Simulation summary

tetragonal BaLa3O3 (space group P4/nmm) | r²SCAN (remark: the magnetic order is undecided) | maximum local magnetic moment 0.07 μB | net magnetization 0.00 T | magnitude of the spin polarisation of the Fermi-level density of states 4 %